HCOOH* → CHOH* + O* step on the (10-15) facet of Ru precovered with 2.2 TMM per nm², 1.35 nm² cell, tmm: trimethylenemethane / optB88-vdW//rev-vdW-DF2 (remark: not checked against measurements; the layer rearranges into a lower form than its reference; an adsorbed state may be short-lived; the layer has a lower arrangement that the search missed; the search may have missed a lower arrangement of the layer) / reaction energy for separately adsorbed reactants and products -0.67 eV